Simulation summary

At the PET-OMat-S (machine-learned potential) level, CoNi2CuAl4 (space group Pmmm) shows a Voigt–Reuss–Hill shear modulus of 66.99 GPa and a Young's modulus (Voigt–Reuss–Hill average) of 174.8 GPa.
At the PET-MAD-S 1.6 (machine-learned potential) level, tetragonal N5Sc4Y (space group I4/m) shows a Voigt–Reuss–Hill shear modulus of 151.3 GPa, a Young's modulus (Voigt–Reuss–Hill average) of 354.3 GPa, a C11 of 383.4 GPa, a C12 of 77.86 GPa, a C13 of 79.55 GPa and a C33 of 375.1 GPa.
At the SevenNet-0 (machine-learned potential) level, rhombohedral Ge9Sn (space group R3m) shows a Voigt–Reuss–Hill shear modulus of 10.10 GPa, a Young's modulus (Voigt–Reuss–Hill average) of 28.05 GPa, a Hill-averaged Poisson ratio of 0.389, a HV (empirical estimate) of 1.525 GPa, a speed of sound (longitudinal, polycrystalline) of 3.292 km/s and an aggregate shear-wave velocity VS of 1.403 km/s.
At the PBE level, ZnTiCS (space group R3m) shows a Voigt–Reuss–Hill shear modulus of 27.66 GPa, a Young's modulus (Voigt–Reuss–Hill average) of 72.27 GPa, a C11 of 122.6 GPa, a C12 of 46.80 GPa and a C13 of 31.43 GPa.
According to PBEsol, orthorhombic SSe2Sn3 (space group Immm) has a Voigt–Reuss–Hill shear modulus of 30.01 GPa, a Young's modulus (Voigt–Reuss–Hill average) of 76.76 GPa, a Hill-averaged Poisson ratio of 0.279, a speed of sound (longitudinal, polycrystalline) of 4.108 km/s, an aggregate shear-wave velocity VS of 2.274 km/s and a Debye temperature (elastic) of 254.4 K.
According to MACE-MPA-0 (machine-learned potential), monoclinic Cd3CoO4 (space group Pm) has a Voigt–Reuss–Hill shear modulus of 20.97 GPa, a Young's modulus (Voigt–Reuss–Hill average) of 58.75 GPa, a maximum phonon frequency at Γ (simulation cell) of 476.3 cm⁻¹, a Hill-averaged Poisson ratio of 0.401, a speed of sound (longitudinal, polycrystalline) of 4.561 km/s and an aggregate shear-wave velocity VS of 1.855 km/s.
According to rVV10, trigonal S2Se2SnTi (space group P3m1) has a Voigt–Reuss–Hill shear modulus of 19.67 GPa, a Young's modulus (Voigt–Reuss–Hill average) of 50.17 GPa, a C11 of 112.5 GPa, a C12 of 30.64 GPa, a C13 of 15.17 GPa and a C33 of 38.20 GPa.
According to MACE-MPA-0 (machine-learned potential), monoclinic Al2GaInMg2O8 (space group Pm) has a Voigt–Reuss–Hill shear modulus of 68.46 GPa and a Young's modulus (Voigt–Reuss–Hill average) of 180.1 GPa.
At the PBE level, Cs2SnBr6 (space group Fm-3m) shows a Voigt–Reuss–Hill shear modulus of 4.04 GPa, a Young's modulus (Voigt–Reuss–Hill average) of 10.33 GPa, a C11 of 11.77 GPa, a C12 of 5.74 GPa and a C44 of 4.92 GPa.
According to PET-OMAD-S (machine-learned potential), Zr4Al2CN (space group P-3m1) has a Voigt–Reuss–Hill shear modulus of 82.86 GPa, a Young's modulus (Voigt–Reuss–Hill average) of 203.3 GPa, a C11 of 230.3 GPa, a C12 of 71.55 GPa, a C13 of 71.94 GPa and a C33 of 224.2 GPa.
According to rigid-ion Morse (force field), rhombohedral MgO3Si (space group R32) has a Voigt–Reuss–Hill shear modulus of 75.16 GPa, a Young's modulus (Voigt–Reuss–Hill average) of 201.9 GPa, a C11 of 339.8 GPa, a C12 of 177.6 GPa, a C13 of 110.5 GPa and a C33 of 457.0 GPa. When MgO3Si (orthorhombic perovskite, Pnma) is measured, the shear modulus is 184 GPa. When MgO3Si (phase not stated) is measured, the Young's modulus is 90 GPa (ceramic).
According to PET-MAD-S 1.6 (machine-learned potential), rhombohedral AsAuGaP (space group R3m) has a Voigt–Reuss–Hill shear modulus of 26.13 GPa, a Young's modulus (Voigt–Reuss–Hill average) of 70.36 GPa, a C11 of 106.3 GPa, a C12 of 46.77 GPa, a C13 of 61.00 GPa and a C33 of 157.1 GPa.
At the PET-OMAD-S (machine-learned potential) level, rhombohedral GeSi (space group R-3m) shows a Voigt–Reuss–Hill shear modulus of 45.41 GPa, a Young's modulus (Voigt–Reuss–Hill average) of 113.6 GPa, a C11 of 144.8 GPa, a C12 of 47.32 GPa, a C13 of 36.81 GPa and a C33 of 151.9 GPa.
At the vdW-DF-cx level, LiCdBi (space group F-43m) (on the lattice of LiMgBi) (remark: doubtful: the differences between the cells may be largely numerical noise or rounding) shows a Voigt–Reuss–Hill shear modulus of 14.00 GPa, a Young's modulus (Voigt–Reuss–Hill average) of 37.42 GPa, a C11 of 50.42 GPa, a C12 of 31.91 GPa and a C44 of 18.48 GPa.
At the PET-OMAD-S (machine-learned potential) level, orthorhombic AsGaIn3Sb3 (space group Amm2) shows a Voigt–Reuss–Hill shear modulus of 21.06 GPa, a Young's modulus (Voigt–Reuss–Hill average) of 54.43 GPa, a Hill-averaged Poisson ratio of 0.292, a HV (empirical estimate) of 3.180 GPa, a speed of sound (longitudinal, polycrystalline) of 3.572 km/s and an aggregate shear-wave velocity VS of 1.935 km/s.
According to MACE-MPA-0 (machine-learned potential), hexagonal GeIr3Pd3Si2 (space group P-6) has a Voigt–Reuss–Hill shear modulus of 68.14 GPa, a Young's modulus (Voigt–Reuss–Hill average) of 184.9 GPa, a C11 of 319.8 GPa, a C12 of 185.2 GPa, a C13 of 179.3 GPa and a C33 of 239.8 GPa.